{"compound": "non-crystalline InGaZnO4 formed by cooling at 270 kelvin per picosecond", "system": "Ga atom (bonded to 4 O; 3.44 Å from the defect) at interstitial H (charge -1; as H on metal; nearest metals Ga at 1.6 Å, Zn at 3.0 Å, In at 3.0 Å, Zn at 3.1 Å and Ga at 3.2 Å)", "method": "DFT (r2SCAN)", "remark": "such values missed their lab check; a learned potential made the glass; usually not the lowest form at this charge; includes a lasting rearrangement of the glass", "quadrupole coupling C_Q of ⁷¹Ga [MHz]": 17.9, "field-gradient asymmetry η": 0.34}